DFT results

crystal, system, functional, remark, result
the gas-phase ion-pair formation e⁻ + InMe2(acac) → InMe(acac)⁺ + CH3⁻ + e⁻, acac: acetylacetonato, PBE0-D3(BJ)//ωB97X-D3(BJ), not checked against measurements, thermochemical threshold energy at 0 K 8.55 eV
gas-phase ion-pair formation e⁻ + MoMeF3 → MoF3⁻ + CH3⁺ + e⁻, -, PBE0-D3(BJ)//ωB97X-D3(BJ), not checked against measurements; a ground state's spin is unsure, thermochemical threshold energy at 0 K 11.05 eV
lone molybdenum atom on a free-standing one-layer 1H-TaS2 membrane with one vacant S column (two S atoms missing), -, rev-vdW-DF2, not checked against measurements, barrier to pass through the sheet from where it lands 2.26 eV
"amorphous multicomponent oxide with In, Ga and Zn cations in a mole ratio of 1:4:1", "Ga atom (bonded to 5 O; to 4 O without the defect; 3.91 Å from the defect) at an O vacancy (charge 0; the missing O was bonded to 3 Ga; nearest metals Ga at 1.4 Å, Ga at 1.6 Å, Ga at 2.1 Å, Ga at 2.8 Å and Ga at 3.4 Å)", r²SCAN, such values missed their lab check; a learned potential made the glass, quadrupole coupling C_Q of ⁷¹Ga 16.6 MHz; field-gradient asymmetry η 0.55
polar orthorhombic zirconia, Mo atom occupying a Zr lattice site (Mo_Zr), HSE06, -, highest stable charge 2 e
an isolated pair of neutral Li and Zn atoms, "lowest electronic state found, spin-unrestricted", scalar-relativistic r2SCAN, -, expectation value of S² (0.07 Å apart) 3.75; expectation value of S² (0.1 Å apart) 3.75; expectation value of S² (0.125 Å apart) 3.75; expectation value of S² (0.15 Å apart) 3.75; expectation value of S² (0.2 Å apart) 3.75; expectation value of S² (0.25 Å apart) 3.75
perovskite-structured SrZrO3, "epitaxial (110) film, in-plane biaxial strain of +2%, orthorhombic Pnma, pseudocubic a ≤ b, monodomain, 0 K, strain held fixed", PBEsol, not checked against measurements, mean static permittivity 46.0; static permittivity normal to the film 36.6; static permittivity along a 38.0; static permittivity along b 38.0; static permittivity along c 61.9
gaseous AlH(iBu), name: hydrido(isobutyl)aluminium, binary-encounter-Bethe (BEB) theory on Hartree-Fock orbitals with an ωB97M-V threshold, not checked against measurements, peak total electron-impact ionization cross section 14.7 Å²; electron energy at the peak of the ionization cross section 66 eV
gas-phase dissociative ionization e⁻ + SiCpH3 → SiH3 + Cp⁺ + 2 e⁻, -, r2SCAN-D4//ωB97X-D3(BJ), not checked against measurements, thermochemical threshold energy at 0 K 10.91 eV
clean GaN (11-20), "neutral Zn atom on Ga's site, lateral cell area of 1.14 nm²", RPBE//r2SCAN+rVV10, r2SCAN+rVV10 missed its lab check; may include the trapping of the dopant's carrier, segregation energy from the fifth atomic layer to the top atomic layer (negative if favourable) -0.52 eV; segregation energy from the fifth atomic layer to the second atomic layer (negative if favourable) 0.01 eV; segregation energy from the fifth atomic layer to the third atomic layer (negative if favourable) -0.07 eV; segregation energy from the fifth atomic layer to the fourth atomic layer (negative if favourable) 0.15 eV
beta-silicon nitride, "pair made of a P atom occupying a Si lattice site and a P atom occupying a Si lattice site (P_Si–P_Si), charge state 0, Cs symmetry", r²SCAN, -, bond length P-N (the shortest at the defect) 1.540 Å; net spin moment 0 μB
an N vacancy near the interface of Si3N4 on Si(111), "2.9 Å into the amorphous Si3N4 from interface 2, at a site bonded to 3 Si", HSE06, one site in one model; includes a wider rearrangement of the stack; this method missed its lab check, effective correlation energy U (charge 0) -2.17 eV